Computed values

Within optB86b-vdW, Mg3Hf2TiPd6 in Cmmm is found to have a density of electronic states g(E) within roughly 0.4 eV on either side of the Fermi level of 0.751 states/eV per atom.
Mg2PdNi in P4/mmm was studied in optB86b-vdW, where its density of electronic states g(E) within roughly 0.4 eV on either side of the Fermi level equals 0.382 states/eV per atom.